When a neutral C vacancy in Ge3Si2C in P3m1 (24-atom cell) is calculated with GGA-PBE, the DOS within ~0.4 eV of E<sub>F</sub> is 0.188 states/eV per atom.

We ran GGA-PBE on the (110) facet of tetragonal ordered Mg<sub>0.8</sub>Zn<sub>0.2</sub>O in #87 (t<sub>film</sub> = 18.9 Å) (remark: doubtful: it includes the strain energy of another functional's geometry) and found that its E<sub>surf</sub> is 1.61 J/m2.